[PBE+D3(BJ)] Ga2SeS (R3m, #160), ultrathin sheet, number of layers: 3: energy of cleavage = 0.31 J/m²
[PET-MAD-S 1.6+D3(BJ) (machine-learned potential)] MgCl2 (Pmma), sheet, 3 layers: energy of cleavage = 0.20 J/m²
[CHGNet 0.3.0+D3(BJ) (machine-learned potential)] Mg2H2O3 (P-3m1, #164), ultrathin sheet, number of layers: 1: energy of cleavage = 0.35 J/m²
[PBE+D3] Sn4SeS7 (P3m1, #156), ultrathin sheet, number of layers: 2: energy of cleavage = 0.32 J/m²
[LDA] gallium selenide (P-6m2, #187), ultrathin sheet, number of layers: 2: energy of cleavage = 0.14 J/m²
[MACE-MPA-0+D3(BJ) (machine-learned potential)] ZrHf3Se8 (P-3m1, #164), ultrathin sheet, number of layers: 1: energy of cleavage = 0.43 J/m²
[rev-vdW-DF2] SnGeSe2 (Pmc21, #26), ultrathin sheet, number of layers: 1: energy of cleavage = 0.50 J/m²
[PET-OMat-S+D3(BJ) (machine-learned potential)] MoSSe (P-3m1), sheet, 3 layers: energy of cleavage = 0.54 J/m²
[PBE+D3(BJ)] ZrPtP2F2 (Pm), sheet, 2 layers: energy of cleavage = 0.35 J/m²
[SevenNet-0+D3(BJ) (machine-learned potential)] 4H-tin disulfide (P63mc, #186), ultrathin sheet, number of layers: 3: energy of cleavage = 0.30 J/m²
[SevenNet-l3i5+D3(BJ) (machine-learned potential)] Mo2WS6 (Cm, #8), ultrathin sheet, number of layers: 1: energy of cleavage = 0.54 J/m²
[PBE+D3(BJ)] CdI2-type tin diselenide, ultrathin sheet, number of layers: 4: energy of cleavage = 0.38 J/m²
[PBE+D3(BJ)] ZrPI (P3m1, #156), ultrathin sheet, number of layers: 3: energy of cleavage = 0.64 J/m²
[SevenNet-l3i5+D3(BJ) (machine-learned potential)] In2SeS (R3m, #160), ultrathin sheet, number of layers: 1: energy of cleavage = 0.27 J/m²
[optB88-vdW] boron nitride (P-6m2, #187), ultrathin sheet, number of layers: 2: energy of cleavage = 0.46 J/m²
[SevenNet-0+D3(BJ) (machine-learned potential)] 3R-tungsten disulfide (R3m, #160), ultrathin sheet, number of layers: 5: energy of cleavage = 0.53 J/m²
[PBE+D3(BJ)] vanadium(III) oxybromide (Pmmn, #59), ultrathin sheet, number of layers: 2: energy of cleavage = 0.30 J/m²
[LDA] SnSb2Se2Te2 (R3m), sheet, 1 layer: energy of cleavage = 0.34 J/m²
[PBE+D3(BJ)] Mo3TiS6Se2 (Cm, #8), ultrathin sheet, number of layers: 2: energy of cleavage = 0.63 J/m²
[MACE-MPA-0+D3(BJ) (machine-learned potential)] 3R-zinc indium sulfide, ultrathin sheet, number of layers: 2: energy of cleavage = 0.50 J/m²
[r2SCAN+D3(BJ)] MoWSe4 (C2/m, #12), ultrathin sheet, number of layers: 1: energy of cleavage = 0.45 J/m²
[rev-vdW-DF2] vulcanite copper monotelluride, ultrathin sheet, number of layers: 1: energy of cleavage = 0.37 J/m²
[SevenNet-0+D3(BJ) (machine-learned potential)] Mg4H2O5 (P-3m1, #164), ultrathin sheet, number of layers: 2: energy of cleavage = 0.58 J/m²
[rVV10] SnGeBr2I2 (P2/m, #10), ultrathin sheet, number of layers: 2: energy of cleavage = 0.27 J/m²